{"formula": "Na4SbO5", "sg": "I4, tetragonal", "xc": "r2SCAN", "effective mass of holes in the a–b plane [m0]": 3.6, "hole effective mass along c [m0]": 4.6}
{"formula": "Ca2NpTcN5", "sg": "Cmc21, orthorhombic", "xc": "r2SCAN", "m*_h,a [m0]": 0.98, "hole effective mass along c [m0]": 4.0, "effective mass of holes in the b direction [m0]": 32}
{"formula": "magnesium fluoroborate (Mg(BF4)2)", "sg": "C2/m, monoclinic", "xc": "r2SCAN+rVV10", "effective mass of holes in the b direction [m0]": 6.5, "m* of holes at 39° from the normal to (001) [m0]": 7.1}
{"formula": "PbGdCuS3", "sg": "Cmcm", "xc": "r2SCAN", "m*_h,a [m0]": 1.5, "effective mass of holes in the b direction [m0]": 1.7, "hole effective mass along c [m0]": 6.0}
{"formula": "Mg2ScPN4", "sg": "Pmn21", "xc": "r2SCAN", "effective mass of holes in the b direction [m0]": 2.5, "m*_h,a [m0]": 3.9, "hole effective mass along c [m0]": 5.0}
{"formula": "CHN5O3", "sg": "Cc, monoclinic", "xc": "r2SCAN+rVV10", "m*_h (4° off [101]) [m0]": 3.5, "effective mass of holes in the b direction [m0]": 10, "m*_h (11° off [10−1]) [m0]": 12}
{"formula": "CaU2Si2O10(OH)2·5H2O", "sg": "P21, monoclinic", "xc": "r2SCAN", "effective mass of holes in the b direction [m0]": 0.45, "m*_h,a [m0]": 2.0}
{"formula": "InSiTe3", "sg": "P-31m, trigonal", "xc": "r2SCAN+rVV10", "effective mass of holes in the a–b plane [m0]": 0.36, "hole effective mass along c [m0]": 0.97}
{"formula": "CaCrF5", "sg": "C2/c, monoclinic", "xc": "r2SCAN+U", "m*_h,a [m0]": 12, "effective mass of holes in the b direction [m0]": 18}
{"formula": "Sr2Fe(BO3)2", "sg": "C2/m", "xc": "r2SCAN+U", "hole eff. mass (11° from a) [m0]": 5.4, "effective mass of holes in the b direction [m0]": 18, "m* of holes at 11° from the normal to (001) [m0]": 34}
{"formula": "Tl4TmY3S8", "sg": "R-3m, rhombohedral", "xc": "r2SCAN+rVV10", "effective mass of holes in the a–b plane [m0]": 0.61, "hole effective mass along c [m0]": 0.20}
{"formula": "C9H14N4O3", "sg": "Pc", "xc": "r2SCAN+rVV10", "hole eff. mass (5° from a) [m0]": 1.6, "m* of holes at 5° from the normal to (001) [m0]": 25}